First-principles data

* HoSeF(201) (space group Pnma): r²SCAN+rVV10 γ_surf 0.84 J/m2
* MgFe2 (space group Fd-3m), double counting: fixed, bands: r2scan, kelvin: 600, wavelength: 5000: r²SCAN+DMFT at 600 K with a fixed double counting, paramagnetic, from the conductivity under 0.5 eV DMFT plasma frequency from the optical conductivity below 0.5 eV 4.66 eV
* BeCdSi2P4 (space group I-4): HSE06 with spin-orbit coupling where it matters, at 300 K HSE06 density-of-states hole mass m_dh 0.69 m0
* Sr2ZnGe2O7 (space group P-421m): G₀W₀@r²SCAN calculated E_g^dir (G0W0, no excitonic effects) 6.04 eV
* copper tantalum telluride (space group P-43m): Boltzmann equation in r²SCAN proportion of κ_L due to wave-like phonon tunnelling at room temperature (Boltzmann equation, r2SCAN) 0.99 %, ratio of maximum to minimum directional lattice thermal conductivity at room temperature from the Boltzmann transport equation with the r2SCAN functional 1.00, minimum over directions of the lattice thermal conductivity κ_l at room temperature from r2SCAN Boltzmann transport 4.38 W m⁻¹ K⁻¹, mean fractional phonon linewidth at room temperature from r²SCAN Boltzmann transport calculations 1.30 %, isotropic average of the lattice thermal conductivity tensor at room temperature (Boltzmann transport, r2SCAN meta-GGA) 4.38 W m⁻¹ K⁻¹, average lattice thermal conductivity at room temperature for a grain size of 20 nm (r2SCAN) 1.2 W m⁻¹ K⁻¹
* Ti4CoAg (space group P4/mmm), (001) surface: r²SCAN γ_surf 1.37 J/m2
* sulvanite-type copper tantalum sulfide: perturbation theory (r²SCAN) electronic contribution to the dielectric constant as entered in AMSET 5.8
* Ta2Cu (space group I4/mcm): r²SCAN ΔH_f 0.03 eV per atom